crystal & space group & case & functional & electron effective mass [electron masses] \\
\hline
Hf3PbSr2O9 & P4/mmm & - & DFT-PBE & 0.83 \\
Ba2YTaO6 & P4/mmm & +2% uniaxial strain along [110] & DFT-PBE & 0.62 \\